First-principles data

We ran transition-state theory on RPBE//r2SCAN+rVV10 on the reaction Si-H* + MoCl5 → Si-Cl* + MoHCl4 (ligand's swap with surface hydrogen) on silicon (100)-(2×1) surface, dimer dangling bonds each saturated by one H (1.18 nm² cell) (remark: not checked against measurements) and found that its log10(rate/s⁻¹) per free site from the gas at 1 Torr, 100 °C is -15.6, its log10(rate/s⁻¹) per free site from the gas at 1 Torr, 200 °C is -12.3, its log10(rate/s⁻¹) per free site from the gas at 1 Torr, 300 °C is -10.2 and its log10(rate/s⁻¹) per free site from the gas at 1 Torr, 400 °C is -8.6.